DFT results

DFT-r2SCAN gives Hf1 Si4 Ti2 W1 in Pm (+3% biaxial strain in the (010) plane) a longest W–neighbour distance in the first coordination sphere of 2.791 Å and an ε$_{zz}$ (z normal to the (010) plane) of -2.815 %.
DFT-PBEsol gives ordered WGe$_{0.5}$Si$_{1.5}$ in Amm2 (+0.8% biaxial strain in the (001) plane) a longest W–neighbour distance in the first coordination sphere of 2.689 Å and an ε$_{zz}$ (z normal to the (001) plane) of -0.307 %.
rev-vdW-DF2 predicts that ordered W$_{0.5}$Mo$_{0.5}$S$_{0.5}$Te$_{1.5}$ in Imm2 (-1% biaxial strain in the (010) plane) has a longest W–neighbour distance in the first coordination sphere of 2.729 Å and an ε$_{zz}$ (z normal to the (010) plane) of 0.539 %.
DFT-PBEsol predicts that Mo1 O9 W2 in Cmmm (+1% biaxial strain in the (001) plane) has a longest W–neighbour distance in the first coordination sphere of 1.922 Å and an ε$_{zz}$ (z normal to the (001) plane) of -0.112 %.